* monoclinic zirconium oxide, defect pair of a strontium-for-zirconium substitution and a niobium-for-zirconium substitution, charge -2, spin 1/2, about C1 symmetry, nucleus: Nb with 7 O at 1.94 to 2.29 Å, part of the defect and with the most spin: r2SCAN on HSE06 geometries (remark: transition-metal guests' couplings missed their lab check; the orbital term is left out, and may be large; in a test radical the isotropic part was over 25% off the all-electron value) anisotropic hyperfine constant b of ⁹³Nb (A∥ = a + 2b) -86.5 MHz
* monoclinic hafnium dioxide, defect pair of a niobium-for-hafnium substitution and a nitrogen-for-oxygen substitution, charge -1, spin 1/2, on the O site with 4 Hf at a mean 2.20 Å, about C1 symmetry, nucleus: Nb with 6 O at 2.05 to 2.26 Å and 1 N at 2.12 Å, part of the defect and with the most spin: PBEsol on HSE06 geometries (remark: transition-metal guests' couplings missed their lab check; the orbital term is left out, and may be large) anisotropic hyperfine constant b of ⁹³Nb (A∥ = a + 2b) -87.2 MHz